Relaxed structures from a DFT study of the aqueous oxidation of the Si-H bond of Si(GeH3)3-H (a cluster model of SiGe) by ClO⁻; 3 further explicit waters

They can include metastable forms and fragments. Learned potentials proposed many of the starting structures.

The reactants' complex (1 Cl, 3 Ge, 16 H, 4 O and 1 Si atoms, charge -1, singlet), relaxed in B3LYP-D4 in a continuum of water:
25
pbc="F F F"
Ge 0.45 -1.572 -3.126
Si -1.194 -0.897 -1.525
Ge -1.325 1.492 -1.504
Ge -0.732 -1.888 0.6
H -2.515 -1.423 -1.976
O 0.742 1.531 1.578
Cl 1.117 3.176 1.805
O -1.672 1.283 2.704
O 2.478 0.64 -0.248
O 1.916 0.072 3.481
H 0.584 -3.109 -3.179
H 1.831 -0.986 -2.766
H 0.079 -1.074 -4.54
H -2.116 2.025 -0.294
H 0.08 2.123 -1.495
H -2.043 1.963 -2.789
H -0.667 -3.424 0.447
H -1.856 -1.571 1.612
H 0.604 -1.41 1.192
H -1.988 0.398 2.472
H -0.781 1.353 2.257
H 1.795 0.978 0.398
H 1.998 0.519 -1.079
H 1.485 0.638 2.778
H 1.728 -0.835 3.199

The products' complex (1 Cl, 3 Ge, 16 H, 4 O and 1 Si atoms, charge -1, singlet), relaxed in B3LYP-D4 in a continuum of water:
25
pbc="F F F"
Ge -1.744 1.377 -0.682
Si -0.567 0.369 1.15
Ge -2.057 -1.092 2.329
Ge 0.235 2.082 2.611
H 1.803 0.41 -0.717
O 2.221 0.649 -1.57
Cl 0.281 -2.922 -1.109
O 3.328 -1.992 -1.646
O 0.32 -0.58 -3.233
O 0.792 -0.453 0.618
H -2.268 0.319 -1.679
H -2.96 2.17 -0.155
H -0.842 2.355 -1.465
H -1.334 -1.817 3.485
H -2.662 -2.165 1.399
H -3.222 -0.276 2.931
H 1.227 3.012 1.879
H 0.956 1.482 3.837
H -0.944 2.94 3.117
H 3.111 -1.035 -1.65
H 2.455 -2.409 -1.487
H -0.547 -0.147 -3.207
H 0.231 -1.346 -2.618
H 1.554 0.352 -2.229
H 0.631 -1.281 0.09

An intermediate (1 Cl, 3 Ge, 16 H, 4 O and 1 Si atoms, charge -1, singlet), relaxed in B3LYP-D4 in a continuum of water:
25
pbc="F F F"
Ge 0.818 -1.815 -1.971
Si 0.319 0.397 -1.205
Ge -0.908 0.989 -3.323
Ge -1.678 0.7 0.113
H 1.323 1.471 -1.456
O 1.18 0.118 0.55
Cl 2.905 -0.018 0.56
O 0.799 1.932 2.587
O 0.425 -0.301 4.296
O 0.394 -2.036 2.058
H -0.505 -2.555 -2.286
H 1.622 -1.791 -3.295
H 1.605 -2.705 -0.979
H -2.046 0.027 -3.793
H 0.025 1.083 -4.575
H -1.611 2.386 -3.303
H -1.685 0.165 1.563
H -2.023 2.208 0.19
H -2.852 0.017 -0.63
H 0.901 1.333 1.807
H -0.045 2.385 2.437
H 0.378 -0.982 3.589
H 0.538 0.534 3.793
H -0.517 -2.256 1.813
H 0.638 -1.288 1.457
